{"compound": "AgSb2Te4", "space_group": "R-3m", "method": "r²SCAN+rVV10", "remark": "metallic, and in good metals electrons carry most of the heat", "Pugh ratio (K/G)": 2.39, "speed of longitudinal sound waves [km/s]": 2.91, "transverse sound velocity [km/s]": 1.51, "average elastic wave velocity vm [km/s]": 1.69, "θD [K]": 162, "theoretical minimum κL [W/mK]": 0.34}
{"compound": "calcium zinc oxysulfide", "space_group": "P63mc", "method": "DFT (r2SCAN)", "Pugh ratio (K/G)": 2.07, "speed of longitudinal sound waves [km/s]": 5.90, "transverse sound velocity [km/s]": 3.20, "average elastic wave velocity vm [km/s]": 3.57, "θD [K]": 411, "theoretical minimum κL [W/mK]": 1.0}
{"compound": "stannite Ag2CdGeSe4", "space_group": "I-42m", "method": "r²SCAN+rVV10", "Pugh ratio (K/G)": 4.58, "speed of longitudinal sound waves [km/s]": 3.53, "transverse sound velocity [km/s]": 1.45, "average elastic wave velocity vm [km/s]": 1.64, "θD [K]": 165, "theoretical minimum κL [W/mK]": 0.41}
{"compound": "ScMoN2", "space_group": "R-3m", "method": "DFT (r2SCAN)", "remark": "metallic, and in good metals electrons carry most of the heat", "Pugh ratio (K/G)": 1.51, "speed of longitudinal sound waves [km/s]": 8.51, "transverse sound velocity [km/s]": 5.05, "average elastic wave velocity vm [km/s]": 5.59, "θD [K]": 760, "theoretical minimum κL [W/mK]": 2.2}
{"compound": "LaYPt4In2", "space_group": "P-6m2", "method": "DFT (r2SCAN)", "remark": "metallic, and in good metals electrons carry most of the heat", "Pugh ratio (K/G)": 3.04, "speed of longitudinal sound waves [km/s]": 3.77, "transverse sound velocity [km/s]": 1.80, "average elastic wave velocity vm [km/s]": 2.02, "θD [K]": 218, "theoretical minimum κL [W/mK]": 0.54}
{"compound": "Sc5CoZn4", "space_group": "P4/mmm", "method": "DFT (r2SCAN)", "remark": "metallic, and in good metals electrons carry most of the heat", "Pugh ratio (K/G)": 1.59, "speed of longitudinal sound waves [km/s]": 5.56, "transverse sound velocity [km/s]": 3.25, "average elastic wave velocity vm [km/s]": 3.61, "θD [K]": 410, "theoretical minimum κL [W/mK]": 0.98}
{"compound": "MgAuF6", "space_group": "R-3", "method": "DFT (r2SCAN)", "Pugh ratio (K/G)": 1.35, "speed of longitudinal sound waves [km/s]": 3.52, "transverse sound velocity [km/s]": 2.15, "average elastic wave velocity vm [km/s]": 2.37, "θD [K]": 303, "theoretical minimum κL [W/mK]": 0.80}
{"compound": "Cs2Zn3SnAs4", "space_group": "C222", "method": "r²SCAN+rVV10", "Pugh ratio (K/G)": 1.75, "speed of longitudinal sound waves [km/s]": 3.29, "transverse sound velocity [km/s]": 1.88, "average elastic wave velocity vm [km/s]": 2.09, "θD [K]": 208, "theoretical minimum κL [W/mK]": 0.44}